Simulation summary

DFT (PBEsol) run on α-cristobalite SiO₂(101) slab bearing 4.9 single silanols (≡Si-OH) per square nanometer of surface, band of the Si-O stretch of O bonded to Hf and Si (one mode per cell) at the reacting site after the step O-H* + Hf(MeCp)2Me(OMe) → O-Hf(MeCp)2Me* + MeOH, cell covering 1.6 square nanometres (remark: not checked against measurements; the product may have lower forms) finished: infrared intensity (per cell, field normal to the surface) = 300 km/mol
rev-vdW-DF2 run on OH–Si(111) with one OH on every atop site, band of the torsion of OH bonded to Si (2 modes per cell) at the reacting site before the step O-H* + SiMe3(NMe2) → O-SiMe3* + HNMe2, cell covering 1.2 square nanometres (remark: not checked against measurements; an idealized termination; less sure, as it couples to atoms that were held) finished: infrared intensity (per cell, field normal to the surface) = 0.1 km/mol
rev-vdW-DF2 run on bare (111)-oriented Ir, band of the skeletal bend at N bonded to two C and two Ir (mixed with the rock of CH3 bonded to N; the highest in wavenumber of 3 such; one mode per cell) at the reacting site before the step SiMe3* → SiMe2* + Me* (earlier: SiMe3(NMe2) dissociates at its bond to NMe2), cell covering 1.0 square nanometres (remark: not checked against measurements) finished: infrared intensity (per cell, field normal to the surface) = 0.0 km/mol
r²SCAN+rVV10 run on bare (0001)-oriented Ru, band of the bend of CH bonded to two C and Co (mixed with the C-C stretch of CH bonded to two C and Co; the 3rd highest in wavenumber of 6 such; 2 modes per cell) at the reacting site after the step CoCp(CO)2 → Co(C5H5)(CO)* + CO*, cell covering 1.0 square nanometres (remark: not checked against measurements; the product may have lower forms) finished: infrared intensity (per cell, field normal to the surface) = 0.6 km/mol
rev-vdW-DF2 run on amorphous InGaZnO4 with 6.9 OH per nm², band of the bend of OH bonded to Ga and In (the 2nd highest in wavenumber of 4 such; one mode per cell) at the reacting site before the step O-H* + O-AlCl2* → (O)2AlCl* + HCl (earlier: AlCl3 monomer binds at O-H and loses Cl as HCl), 1.2 nm² cell (remark: not checked against measurements; one small patch, and a learned potential made the glass; other bonds also changed, which the equation doesn't show) finished: infrared intensity (per cell, field normal to the surface) = 12 km/mol
r²SCAN+rVV10 run on β-Si₃N₄(0001) with 6.0 NH₂/nm² and 6.0 NH/nm², band of the skeletal bend at CH bonded to two C and Hf (mixed with the bend of CH bonded to two C and Hf; 2 modes per cell) at the reacting site after the step N-H* + Hf(MeCp)2Me(OMe) → N-Hf(MeCp)2(OMe)* + CH4, cell covering 1.5 square nanometres (remark: not checked against measurements; the product may have lower forms) finished: infrared intensity (per cell, field normal to the surface) = 1.4 km/mol
rev-vdW-DF2 run on bare (111)-oriented Rh, band of the antisymmetric N-C stretch of CH3 bonded to N (mixed with the rock of CH3 bonded to N; the higher in wavenumber of 2 such; one mode per cell) at the reacting site before the step NMe2* + H* → HNMe2 (earlier: HNMe2 dissociates at a bond to H), cell covering 1.0 square nanometres (remark: not checked against measurements) finished: infrared intensity (per cell, field normal to the surface) = 0.0 km/mol
r²SCAN+rVV10 run on hydroxylated alpha-Al₂O₃ (0001) carrying 15.3 × 10¹⁴ bridging OH/cm², band of the O-H stretch of hydrogen-bonded OH bonded to two Al (the higher in wavenumber of 2 such; one mode per cell) at the reacting site before the step O-SiMe3* + TiCl4 → O-TiCl3* + SiMe3Cl (earlier: SiMe3(NMe2) binds at O-H and loses NMe2 as HNMe2), cell covering 1.4 square nanometres (remark: not checked against measurements) finished: infrared intensity (per cell, field normal to the surface) = 140 km/mol
r²SCAN+rVV10 run on bare InP(110), band of the antisymmetric deformation of CH3 bonded to N (3 modes per cell) at the reacting site after the step SiMe3(NMe2) → SiMe3* + NMe2*, 1.5 nm² cell (remark: not checked against measurements; the product may have lower forms) finished: infrared intensity (per cell, field normal to the surface) = 3.2 km/mol
rev-vdW-DF2 run on zincblende ZnS(110) surface with one H₂S adsorbed per surface Zn atom and 1/3 of the molecules dissociated to SH + H, band of the bend of SH bonded to three Zn (the lower in wavenumber of 2 such; one mode per cell) at the reacting site after the step S-H* + HfCl4 → S-HfCl3* + HCl, cell covering 1.2 square nanometres (remark: not checked against measurements; the product may have lower forms; less sure, as it couples to atoms that were held) finished: infrared intensity (per cell, field normal to the surface) = 1.8 km/mol
DFT (PBEsol) run on bare (110)-oriented Mo, band of the symmetric C-H stretch of CH3 bonded to three Mo (one mode per cell) at the reacting site before the step Me* + H* → CH4 (earlier: CH4 dissociates at a bond to H), cell covering 1.1 square nanometres (remark: not checked against measurements) finished: infrared intensity (per cell, field normal to the surface) = 0.2 km/mol
DFT (PBEsol) run on Si₀.₅Ge₀.₅(100) in which the dimer Si carries OH and the dimer Ge carries H, alternating sides along the row, band of the rock of CH3 bonded to Si (mixed with the antisymmetric Si-C stretch of CH3 bonded to Si; the 2nd highest in wavenumber of 3 such; 2 modes per cell) at the reacting site after the step O-H* + SiMe3(NMe2) → O-SiMe3* + HNMe2, cell covering 1.2 square nanometres (remark: not checked against measurements; one random arrangement of the alloy; the product may have lower forms; rough, from few k-points) finished: infrared intensity (per cell, summed over both in-plane directions) = 57 km/mol
DFT (PBEsol) run on (111) surface of MgO, hydroxylated with 13.1 bridging OH per nm², band of the antisymmetric Mg-O stretch of O bonded to Hf and three Mg (one mode per cell) at the reacting site after the step O-H* + Hf(NMe2)4 → O-Hf(NMe2)3* + HNMe2, cell covering 0.9 square nanometres (remark: not checked against measurements; the product may have lower forms; less sure, as it couples to atoms that were held; rough, from few k-points) finished: infrared intensity (per cell, summed over both in-plane directions) = 110 km/mol
DFT (PBEsol) run on bare GaAs(110), band of the symmetric N-C stretch of CH3 bonded to N (one mode per cell) at the reacting site after the step SiMe3(NMe2) → SiMe3* + NMe2*, 1.4 nm² cell (remark: not checked against measurements; the product may have lower forms; rough, from few k-points) finished: infrared intensity (per cell, summed over both in-plane directions) = 87 km/mol
r²SCAN+rVV10 run on HfO₂(001) (monoclinic, hydroxylated, 7.6 bridging OH/nm²), band of the bend of OH bonded to two Hf (the 2nd highest in wavenumber of 3 such; 3 modes per cell) at the reacting site after the step O-H* + O-MoO2Cl* → (O)2MoO2* + HCl (earlier: MoO2Cl2 binds at O-H and loses Cl as HCl), cell covering 1.1 square nanometres (remark: not checked against measurements; the product may have lower forms) finished: infrared intensity (per cell, field normal to the surface) = 39 km/mol
rev-vdW-DF2 run on bare (110)-oriented Ta, band of the bend of CH bonded to two C and two Ta (mixed with the C-C stretch of CH bonded to two C and two Ta; the 7th highest in wavenumber of 9 such; one mode per cell) at the reacting site after the step RuCp2 → Ru(C5H5)* + C5H5*, cell covering 1.2 square nanometres (remark: not checked against measurements; the product may have lower forms) finished: infrared intensity (per cell, field normal to the surface) = 0.6 km/mol
rev-vdW-DF2 run on bare Cu(110), band of the Mo-Cl stretch of Cl bonded to Cu and Mo (one mode per cell) at the reacting site after the step MoO2Cl2 → MoO2Cl* + Cl*, 1.1 nm² cell (remark: not checked against measurements; the product may have lower forms) finished: infrared intensity (per cell, field normal to the surface) = 6.4 km/mol